| Compound | Symmetry | System | Method | Remark | Result |
|---|---|---|---|---|---|
| MoSSe | P3m1 | biaxial ε_∥ = +0.5%, (0001) plane | PET-OMat-S+D3(BJ) (machine-learned potential) | - | atomic volume 18.7 Å3/atom |
| rock-salt PbSe | Fm-3m | +0.8% biaxial strain in the (110) plane | GFN1-xTB (tight binding) | - | energy relative to the unstrained structure 1.790 meV/atom; half-trace of the in-plane stress tensor (compression negative) 1.367 GPa |
| ScInAl2O6 | R32 | R32 order with 100% unlike pairs | DFT-PBEsol | - | computed band gap 3.43 eV |
| ZnIn2Se4 | I-4 | - | r2SCAN+D3(BJ) | doubtful: it includes the strain energy of another functional's geometry | E_form -0.73 eV per atom |
| Mo3ReS8 | Imm2 | ε_[100] = +2.4%, uniaxial | PBE+D3(BJ) | doubtful | D(E) averaged from about 0.4 eV below to about 0.4 eV above E_F 0.265 states/eV per atom |
| In2AlAsSb2 | F222 | -3% biaxial strain in the (001) plane | PET-OMat-S (machine-learned potential) | - | energy relative to the unstrained structure 14.97 meV/atom; half-trace of the in-plane stress tensor (compression negative) -3.171 GPa |
| MoReS3Se | - | atomically thin sheet, uniaxial ε = +0.75% along the shortest lattice translation | DFT-PBEsol | - | resulting in-plane strain in the transverse direction -0.081 % |
| InGaPAs | P3m1 | - | DFT-PBEsol | without LO-TO splitting | highest Γ-point phonon frequency 338 cm^-1 |